Computed values

hexagonal GaN, Fe_Ga-S_N associate, charge 0, spin 2, about Cs symmetry, nucleus: Ga with 4 N at 1.90 to 1.97 Å, 3.27 Å from the atom with the most spin, mean of 2 alike
functional: DD-PBE0 on HSE06 geometries
remark: the isotropic part lacks core polarization
A_iso(⁶⁹Ga): 9.70 MHz
anisotropic part (A∥ − a_iso)/2 of the ⁶⁹Ga hyperfine interaction: 0.73 MHz

β-Ga2O3 [C2/m], C on O's site next to Ti on Ga's site, charge 0, spin 1/2, on the Ga site with 6 O at a mean 2.00 Å and the O site with 3 Ga at a mean 1.87 Å, about Cs symmetry, nucleus: Ga with 4 O at 1.83 to 1.87 Å, 3.32 Å from the atom with the most spin, mean of 2 alike
functional: r2SCAN on HSE06 geometries
remark: this charge is never the stable one; the isotropic part lacks core polarization; in a test radical the isotropic part was over 25% off the all-electron value
A_iso(⁶⁹Ga): -8.05 MHz
anisotropic part (A∥ − a_iso)/2 of the ⁶⁹Ga hyperfine interaction: 0.34 MHz